1. CdSiAsP [Cc, monoclinic]: r2SCAN+rVV10 bulk modulus B_0 78 GPa
2. InMo₃Te₃ [P6₃/m, hexagonal]: r2SCAN+rVV10 bulk modulus B_0 43 GPa